Q: What does r2SCAN meta-GGA give for orthorhombic cobalt sulfarsenide [Pca21]?
A: The hole mass (along b) is 0.58 m_e, the hole mass (along a) is 0.59 m_e and the hole mass (along c) is 0.72 m_e.

Task: estimate the r2SCAN+U result for TiVO3 [P1].
Answer: hole mass (at 10° from [11−1]) 9.1 m_e, hole mass (at 10° from [111]) 13 m_e and hole mass (at 5° from [1−10]) 34 m_e